Calculated properties

V$_8$Sn [I4/mmm, #139], (101) slab, 11.5 Å film by r2SCAN meta-GGA → mean NN distance 2.450 angstrom, geometric slab thickness excluding atomic radii 10.07 angstrom, minimum distance between any two atoms 2.254 angstrom
Sb5Se8 [F-43m], (001) surface, 11.7 Å film by r2SCAN meta-GGA → mean NN distance 2.618 angstrom, geometric slab thickness excluding atomic radii 8.858 angstrom, minimum distance between any two atoms 2.600 angstrom
WRh, (110) slab, about 8 Å thick ({100} on the underlying cubic axes), with Ni for the outermost Rh by DFT (PBEsol) → mean NN distance 2.552 angstrom, vertical distance between the top and bottom atoms 5.475 angstrom, nearest-neighbor distance between a substituted site and the rest of the film 2.536 angstrom
BaPtAuBiSb [P2$_1$/m, #11], (100) slab, 9.8 Å film by r2SCAN meta-GGA → mean NN distance 2.862 angstrom, geometric slab thickness excluding atomic radii 8.242 angstrom, minimum distance between any two atoms 2.595 angstrom
MgAgP [F-43m], (110) surface, 4.3 Å film by HSE06 hybrid DFT → mean NN distance 2.563 angstrom, geometric slab thickness excluding atomic radii 2.140 angstrom, minimum distance between any two atoms 2.549 angstrom
HfZr3Nb, (010) film, about 14 Å thick (on the ordered crystal's own axes), with Sc for the outermost Zr by DFT (PBEsol) → mean NN distance 2.849 angstrom, vertical distance between the top and bottom atoms 13.49 angstrom, nearest-neighbor distance between a substituted site and the rest of the film 2.800 angstrom
Ga$_3$Al$_2$P$_4$Sb [R3m, #160], (11-20) slab, 3.9 Å film by HSE06 hybrid DFT → mean NN distance 2.322 angstrom, geometric slab thickness excluding atomic radii 3.109 angstrom, minimum distance between any two atoms 2.281 angstrom
LaCu$_2$P$_2$ [I4/mmm, #139], (101) slab, 11.0 Å film by r2SCAN meta-GGA → mean NN distance 2.447 angstrom, geometric slab thickness excluding atomic radii 9.976 angstrom, minimum distance between any two atoms 2.233 angstrom
Pd$_4$Ag [Immm, #71], (110) slab, 9.0 Å film by r2SCAN meta-GGA → mean NN distance 2.736 angstrom, geometric slab thickness excluding atomic radii 7.057 angstrom, minimum distance between any two atoms 2.710 angstrom
double perovskite La$_2$ZnPtO$_6$, (010) slab, 5.7 Å film by r2SCAN meta-GGA → mean NN distance 1.975 angstrom, geometric slab thickness excluding atomic radii 4.878 angstrom, minimum distance between any two atoms 1.839 angstrom
Co3Cu5 [R-3m], (11-20) surface, 3.7 Å film by r2SCAN meta-GGA → mean NN distance 2.362 angstrom, geometric slab thickness excluding atomic radii 2.453 angstrom, minimum distance between any two atoms 2.127 angstrom
HfTiMo$_2$N$_4$ [C2/m, #12], (010) slab, 4.3 Å film by r2SCAN meta-GGA → mean NN distance 2.074 angstrom, geometric slab thickness excluding atomic radii 3.302 angstrom, minimum distance between any two atoms 2.008 angstrom
Fe2Pt4Pd3 [C2/m], (001) surface, 15.4 Å film by DFT (PBEsol) → mean NN distance 2.670 angstrom, geometric slab thickness excluding atomic radii 14.41 angstrom, minimum distance between any two atoms 2.629 angstrom
Ru$_2$PtNi [R3m, #160], (11-20) slab, 4.0 Å film by r2SCAN meta-GGA → mean NN distance 2.475 angstrom, geometric slab thickness excluding atomic radii 2.691 angstrom, minimum distance between any two atoms 2.308 angstrom
Ti$_4$Fe$_5$Ga [P4/mmm, #123], (110) slab, 6.2 Å film by r2SCAN meta-GGA (remark: doubtful) → mean NN distance 2.523 angstrom, geometric slab thickness excluding atomic radii 5.198 angstrom, minimum distance between any two atoms 2.453 angstrom
CdHgOSe [Pca21], (100) surface, 10.0 Å film by r2SCAN meta-GGA → mean NN distance 2.277 angstrom, geometric slab thickness excluding atomic radii 8.807 angstrom, minimum distance between any two atoms 2.094 angstrom